A Ga atom (with a share of the trapped electrons; neighbours O at 1.84, 1.89 and 1.90 Å; nearest metal In at 2.60 Å; 2.03 Å from the defect) at an O vacancy holding one H (charge -1; as H on metal; the missing O was bonded to 1 Ga and 3 Zn; nearest metals Zn at 2.0 Å, Ga at 2.0 Å, In at 2.1 Å, Zn at 2.8 Å and Ga at 2.9 Å) in amorphous InGaZnO4 quenched at 3 K/ps was studied in r2SCAN ΔSCF (remark: not checked against measurements; a learned potential made the glass; metals trap two of the electrons, and in HSE06 such forms are almost never as stable as charge +1; without the cell's charged background, about 0.2 eV higher per unit of positive charge), where its XPS chemical shift ΔE_b of the Ga 2p level relative to its mean in the defect-free film equals -0.67 eV.

A Ga atom (neighbours O at 1.92, 1.94, 1.98 and 2.02 Å; H at 1.58 Å; nearest metal Ga at 3.00 Å; 1.58 Å from the defect) at interstitial H (charge -1; as H on metal; nearest metals Ga at 1.6 Å, Ga at 2.5 Å, Ga at 2.6 Å, Ga at 2.8 Å and Ga at 3.7 Å) in non-crystalline Ga2O3 was studied in LAK ΔSCF on r2SCAN geometries (remark: not checked against measurements; a learned potential made the glass; usually not the lowest form at this charge; includes a lasting rearrangement of the glass; without the cell's charged background, about 0.2 eV higher per unit of positive charge), where its XPS chemical shift ΔE_b of the Ga 2p level relative to its mean in the defect-free film equals -0.45 eV.